BaCaSnO₄ in Cmc2₁, orthorhombic
functional: evGW0@r2SCAN
calculated smallest valence-to-conduction band gap at the same k-point: 4.981 eV

C₃₂H₃₀O₈S₂ in P1̄, triclinic, at 0.5 gigapascals
functional: HSE06+D3(BJ)
remark: doubtful: the cell isn't fully relaxed
calculated smallest valence-to-conduction band gap at the same k-point: 1.265 eV
hole effective mass (harmonic mean over directions): 4.974 mₑ